Calculated properties

r2SCAN gives Ag6CaLa2 (P6/mmm) a lattice constant a of 8.255 Å and a lattice constant c of 3.731 Å.